{"compound": "gaseous MoCl2(OEt)", "system": "name: dichloro(ethoxo)molybdenum", "method": "ωB97X-D3(BJ)", "Hirshfeld charge q(Mo) [e]": 0.60, "Hirshfeld partial charge on each chlorine atom [e]": -0.25, "sum of Hirshfeld atomic charges over the ethoxo ligand [e]": -0.11, "spin population (Hirshfeld) of the molybdenum atom": 2.65, "Hirshfeld spin population ρ_spin of each Cl": 0.11, "Hirshfeld spin population on the ethoxy ligand": 0.12}